DFT results

r2SCAN meta-GGA predicts that YPt$_2$Al$_3$ [P6/mmm, No. 191] has a density of states within about 0.2 eV of the Fermi level of 0.382 states/eV per atom, a Drude plasma energy (mean over directions) of 5.350 eV, a Drude plasma energy (in the basal plane) of 5.099 eV, a Drude plasma energy (along c) of 5.820 eV, a resistivity times mean free path, ρλ (mean over directions) of 13.30 10⁻¹⁶ Ω m² and a resistivity times mean free path, ρλ (in the basal plane) of 13.02 10⁻¹⁶ Ω m². r2SCAN meta-GGA predicts that YZnSn$_2$ [P4/nmm, No. 129] (under biaxial strain of +1% in the (001) plane, other dimensions fixed) has a density of states within about 0.2 eV of the Fermi level of 0.380 states/eV per atom, an energy relative to the unstrained cell of 2.336 meV/atom and a mean in-plane stress, positive in tension of 1.587 GPa. WC gives Y$_2$ZnAlC [P4/mmm, No. 123] a density of states within about 0.2 eV of the Fermi level of 0.668 states/eV per atom. r2SCAN meta-GGA gives CuLi [Pm$\bar{3}$m, No. 221] a density of states within about 0.2 eV of the Fermi level of 0.288 states/eV per atom. HISS predicts that Sc$_3$MgAg$_2$ [P4/mmm, No. 123] has a density of states within about 0.2 eV of the Fermi level of 0.553 states/eV per atom. HSE06 hybrid DFT predicts that Mg$_4$CuGa [I422, No. 97] (under biaxial strain of -3% in the (100) plane) has a density of states within about 0.2 eV of the Fermi level of 0.336 states/eV per atom and a mean in-plane stress, positive in tension of -0.816 GPa. rev-vdW-DF2 gives NiAuSn [I4/mmm, No. 139] ([100] axis strained uniaxially by +1.5%) a density of states within about 0.2 eV of the Fermi level of 0.672 states/eV per atom. GGA-PBEsol gives VCoSi [P63mc] a density of states within about 0.2 eV of the Fermi level of 0.358 states/eV per atom. r2SCAN meta-GGA predicts that PdAg [Fd-3m] (remark: doubtful) has a density of states within about 0.2 eV of the Fermi level of 0.457 states/eV per atom. r2SCAN meta-GGA predicts that B2 MgTl [Pm-3m] has a density of states within about 0.2 eV of the Fermi level of 0.346 states/eV per atom and a mean Fermi velocity of 14.56 10⁵ m/s. DFT-LDA gives Mg$_2$AlSi [Amm2, No. 38] (at the lattice parameters of Mg$_2$GaSi) a density of states within about 0.2 eV of the Fermi level of 0.253 states/eV per atom and a mean Fermi velocity of 8.070 10⁵ m/s. r2SCAN meta-GGA gives Zr$_3$CuAl$_3$Sn$_2$ [P$\bar{6}$2m, No. 189] (remark: doubtful: the average over energy may be far from the value at the Fermi level itself, and can even change the other way) a density of states within about 0.2 eV of the Fermi level of 0.214 states/eV per atom. TM gives AlB$_4$Sb$_5$ [R3m, No. 160] a density of states within about 0.2 eV of the Fermi level of 0.144 states/eV per atom. HSE06 hybrid DFT gives HfTi$_2$Sn [Pmmm, No. 47] a density of states within about 0.2 eV of the Fermi level of 0.583 states/eV per atom, a mean Fermi velocity of 4.023 10⁵ m/s, a shear modulus (Hill average) of 63.53 GPa, a Young's modulus (Hill average) of 161.9 GPa, a Poisson's ratio (Hill average) of 0.274 and a longitudinal speed of sound in a polycrystal of 4.908 km/s. GGA-PBEsol predicts that MoRu [P$\bar{6}$m2, No. 187] has a density of states within about 0.2 eV of the Fermi level of 0.894 states/eV per atom, a mean Fermi velocity of 5.103 10⁵ m/s, a Drude plasma energy (mean over directions) of 7.321 eV, a Drude plasma energy (in the basal plane) of 7.644 eV, a Drude plasma energy (along c) of 6.626 eV and a resistivity times mean free path, ρλ (mean over directions) of 5.871 10⁻¹⁶ Ω m². HSE12s predicts that ZrPt$_2$Zn [P4/mmm, No. 123] has a density of states within about 0.2 eV of the Fermi level of 0.374 states/eV per atom, a mean Fermi velocity of 6.051 10⁵ m/s, a shear modulus (Hill average) of 64.61 GPa, a Young's modulus (Hill average) of 173.8 GPa, an elastic constant C11 of 236.2 GPa and an elastic constant C12 of 161.2 GPa.